With r2SCAN, we obtain for (111) cleavage through a layer of substitutional Nb on Al sites in aluminum (Al) (space group Fm-3m) (niobium sheet concentration 3.63/nm², equivalent to 1 in every 4 primitive planar cells, neutral supercell, split at an interlayer distance of 2.30 Å) (remark: this method missed its lab check) an E_seg per Nb atom (bulk → relaxed cleavage surface, negative values weaken cohesion) of 0.30 eV and a relaxed (W_sep − W_sep,pure)/W_sep,pure of 9.2 %.